a-In–Ga–Zn–O with cation ratio In:Ga:Zn = 2:1:3, In atom (neighbours O at 2.05, 2.06, 2.11, 2.23 and 2.63 Å; nearest metal In at 3.30 Å; 7.67 Å from the defect) at an O vacancy holding one H (charge 0; as H on metal; the missing O was bonded to 3 In and 1 Zn; nearest metals In at 2.0 Å, In at 2.1 Å, Zn at 2.4 Å, Zn at 3.2 Å and Zn at 3.2 Å)
functional: LAK on r2SCAN geometries
remark: not checked against measurements; a learned potential made the glass; it may ionize in a larger cell; the isotropic part lacks core polarization; this form is never the stable one in HSE06
¹¹⁵In isotropic hyperfine coupling constant: 70.0 MHz
smallest-magnitude eigenvalue of the In-115 hyperfine matrix: 69.0 MHz
principal value of A(¹¹⁵In) with the second-largest magnitude: 69.0 MHz
¹¹⁵In hyperfine coupling tensor principal component (largest in magnitude): 72.0 MHz

amorphous InGaZnO4 generated with a cooling rate of 3 K/ps, In atom (neighbours O at 2.04, 2.11, 2.20 and 2.27 Å; nearest metal In at 3.09 Å; 2.08 Å from the defect) with the most spin in its sphere at an O vacancy (charge +1; the missing O was bonded to 3 In; nearest metals In at 2.1 Å, In at 2.2 Å, In at 2.3 Å, Zn at 2.9 Å and Ga at 3.4 Å)
functional: r2SCAN
remark: not checked against measurements; a learned potential made the glass; this method's Ga and In couplings were 30 to 70% too small in two measured radicals; the isotropic part lacks core polarization; this form is never the stable one in HSE06
¹¹⁵In isotropic hyperfine coupling constant: 2605 MHz
smallest-magnitude eigenvalue of the In-115 hyperfine matrix: 2551 MHz
principal value of A(¹¹⁵In) with the second-largest magnitude: 2556 MHz
¹¹⁵In hyperfine coupling tensor principal component (largest in magnitude): 2708 MHz

a-In–Ga–Zn–O with cation ratio In:Ga:Zn = 1:3:6, In atom (neighbours O at 2.00, 2.09, 2.19, 2.22 and 2.25 Å; nearest metal Zn at 3.02 Å; 3.99 Å from the defect) at interstitial H (charge 0; as H on metal; nearest metals Zn at 1.8 Å, Zn at 1.8 Å, Zn at 2.1 Å, Zn at 2.4 Å and Ga at 3.0 Å)
functional: LAK on r2SCAN geometries
remark: a learned potential made the glass; the structure isn't a minimum in HSE06; the isotropic part lacks core polarization; this form is never the stable one in HSE06
¹¹⁵In isotropic hyperfine coupling constant: -43.9 MHz
smallest-magnitude eigenvalue of the In-115 hyperfine matrix: -42.3 MHz
principal value of A(¹¹⁵In) with the second-largest magnitude: -44.1 MHz
¹¹⁵In hyperfine coupling tensor principal component (largest in magnitude): -45.1 MHz

amorphous In-Ga-Zn oxide (In:Ga:Zn = 1:1:4), In atom (neighbours O at 2.02, 2.05 and 2.07 Å; nearest metal Zn at 3.10 Å; 1.91 Å from the defect) with the most spin in its sphere at an O vacancy (charge +1; the missing O was bonded to 1 In and 2 Zn; nearest metals Zn at 1.8 Å, In at 1.9 Å, Zn at 1.9 Å, Zn at 2.9 Å and In at 3.0 Å)
functional: HSE06 on r2SCAN geometries
remark: not checked against measurements; a learned potential made the glass; this method's Ga and In couplings were 30 to 70% too small in two measured radicals; the isotropic part lacks core polarization; this form is never the stable one in HSE06
¹¹⁵In isotropic hyperfine coupling constant: 1287 MHz
smallest-magnitude eigenvalue of the In-115 hyperfine matrix: 1212 MHz
principal value of A(¹¹⁵In) with the second-largest magnitude: 1214 MHz
¹¹⁵In hyperfine coupling tensor principal component (largest in magnitude): 1436 MHz

amorphous In-Ga-Zn oxide (In:Ga:Zn = 3:1:1), In atom (neighbours O at 2.10, 2.11, 2.19, 2.21, 2.22 and 2.33 Å; nearest metal In at 3.00 Å; 3.0 Å from the defect) at interstitial H (charge 0; as H on metal; nearest metals Zn at 1.7 Å, Zn at 2.0 Å, In at 2.9 Å, In at 3.0 Å and In at 3.2 Å)
functional: r2SCAN
remark: a learned potential made the glass; the structure isn't a minimum in HSE06; this method's Ga and In couplings were 30 to 70% too small in two measured radicals; the isotropic part lacks core polarization; this form is never the stable one in HSE06
¹¹⁵In isotropic hyperfine coupling constant: -52.9 MHz
smallest-magnitude eigenvalue of the In-115 hyperfine matrix: -52.3 MHz
principal value of A(¹¹⁵In) with the second-largest magnitude: -52.4 MHz
¹¹⁵In hyperfine coupling tensor principal component (largest in magnitude): -54.0 MHz

In-Ga-O in the amorphous phase (In:Ga at. ratio 3:1), In atom (neighbours O at 2.06, 2.13, 2.16, 2.20, 2.30 and 2.32 Å; nearest metal Ga at 3.04 Å; 4.37 Å from the defect) at an O vacancy (charge +1; the missing O was bonded to 1 In and 2 Ga; nearest metals Ga at 1.7 Å, In at 2.1 Å, Ga at 2.4 Å, Ga at 2.7 Å and Ga at 3.5 Å)
functional: LAK on r2SCAN geometries
remark: not checked against measurements; a learned potential made the glass; the isotropic part lacks core polarization; this form is never the stable one in HSE06
¹¹⁵In isotropic hyperfine coupling constant: 64.8 MHz
smallest-magnitude eigenvalue of the In-115 hyperfine matrix: 63.9 MHz
principal value of A(¹¹⁵In) with the second-largest magnitude: 64.7 MHz
¹¹⁵In hyperfine coupling tensor principal component (largest in magnitude): 66.0 MHz

a-In–Ga–Zn–O with cation ratio In:Ga:Zn = 1:1:2, In atom (neighbours O at 2.06, 2.08, 2.19 and 2.43 Å; nearest metal Zn at 3.11 Å; 2.04 Å from the defect) with the most spin in its sphere at an O vacancy (charge +1; the missing O was bonded to 1 In and 2 Zn; nearest metals Zn at 1.9 Å, In at 2.0 Å, Zn at 2.4 Å, Zn at 2.8 Å and In at 3.4 Å)
functional: LAK on r2SCAN geometries
remark: not checked against measurements; a learned potential made the glass; the isotropic part lacks core polarization; this form is never the stable one in HSE06
¹¹⁵In isotropic hyperfine coupling constant: 2678 MHz
smallest-magnitude eigenvalue of the In-115 hyperfine matrix: 2599 MHz
principal value of A(¹¹⁵In) with the second-largest magnitude: 2605 MHz
¹¹⁵In hyperfine coupling tensor principal component (largest in magnitude): 2831 MHz

amorphous In-Zn oxide (In:Zn = 5:1), In atom (neighbours O at 2.05, 2.21, 2.23, 2.23, 2.33 and 2.52 Å; nearest metal In at 3.11 Å; 6.82 Å from the defect) at an O vacancy holding one H (charge 0; as H on metal; the missing O was bonded to 3 In and 1 Zn; nearest metals Zn at 2.1 Å, In at 2.1 Å, In at 2.2 Å, In at 2.4 Å and In at 3.4 Å)
functional: HSE06 on r2SCAN geometries
remark: not checked against measurements; a learned potential made the glass; it may ionize in a larger cell; this method's Ga and In couplings were 30 to 70% too small in two measured radicals; the isotropic part lacks core polarization; this form is never the stable one in HSE06
¹¹⁵In isotropic hyperfine coupling constant: 67.1 MHz
smallest-magnitude eigenvalue of the In-115 hyperfine matrix: 64.7 MHz
principal value of A(¹¹⁵In) with the second-largest magnitude: 65.4 MHz
¹¹⁵In hyperfine coupling tensor principal component (largest in magnitude): 71.2 MHz